Ba2ZnIn, (110) film, about 14 Å thick, with Sr for the outermost Ba | DFT-PBEsol | calculated band gap 0.00 eV
Ga₂Al₂NP₃ (space group P3m1) | SCAN+rVV10 | calculated band gap 0.48 eV